According to DD-PBE0 on HSE06 geometries, a Cr(Si) center in 3C-CSi in F4̄3m (3C polytype, charge +1, spin 1/2, about D2d symmetry, nucleus: Cr with 4 C at 1.89 to 1.90 Å, part of the defect and with the most spin) (remark: not checked against measurements) has a quadrupole coupling eQVzz/h of ⁵³Cr of -26.3 MHz.
At the r²SCAN on HSE06 geometries level, a Cr(Zr) center in m-O₂Zr (charge +1, spin 1/2, about C1 symmetry, nucleus: Cr with 6 O at 1.62 to 2.28 Å, part of the defect and with the most spin) (remark: not checked against measurements) shows a quadrupole coupling eQVzz/h of ⁵³Cr of -31.1 MHz.
According to r²SCAN on HSE06 geometries, a Cr(Ge) center in argutite (GeO₂) (charge -1, spin 3/2, about D2h symmetry, nucleus: Cr with 6 O at 1.94 to 1.97 Å, part of the defect and with the most spin) (remark: not checked against measurements) has a quadrupole coupling eQVzz/h of ⁵³Cr of 5.53 MHz.